Computed values

formula; symmetry; functional; remark; result
BiCa2NaO; No. 123; PET-OMAD-S+D3(BJ) (machine-learned potential); -; "lowest optical phonon at the zone centre (negative if imaginary) 117.3 cm⁻¹; mean lattice thermal conductivity at 300 K 4.401 W/(m K); lattice thermal conductivity across the c axis at 300 K 4.616 W/(m K); lattice thermal conductivity along the c axis at 300 K 3.971 W/(m K); mean lattice thermal conductivity at 300 K with a single isotope of each element 4.439 W/(m K)"
HfTe2; P63mc; optB88-vdW; -; density of states within about 0.2 eV of the Fermi level 0.232 states/eV per atom
Sc3Ir2Cu; Cmmm; r2SCAN-L; doubtful: it includes the strain energy of another functional's geometry; formation energy -0.8 eV per atom
In2Sc3N5; No. 166; r²SCAN; -; theoretical smallest direct gap 2.224 eV
Pt3Ba2; No. 166; MACE-MPA-0 (machine-learned potential); -; lowest optical phonon at the zone centre (negative if imaginary) 41.96 cm⁻¹
Y3SbBi2; P-3m1; MACE-MPA-0 (machine-learned potential); -; volume 31 Å³ per atom
Al2GaBAs4; No. 156; PBEsol; without LO-TO splitting; highest zone-center phonon 606 cm⁻¹
K2SeCl4; No. 139; SevenNet-l3i5 (machine-learned potential); without LO-TO splitting; highest zone-center phonon 251 cm⁻¹
TiHfSi; No. 129; PBEsol; -; "elastic constant C33 314.3 GPa; elastic constant C44 94.94 GPa; Poisson's ratio (Hill average) 0.293"
Sn2PbTe3; P6322; PBEsol; -; formation energy -0.3 eV per atom
PdNi7Si4; No. 121; PET-OMat-S (machine-learned potential); -; volume 13 Å³ per atom
Cd3Se2Te; No. 156; HSE06; without LO-TO splitting; highest zone-center phonon 195 cm⁻¹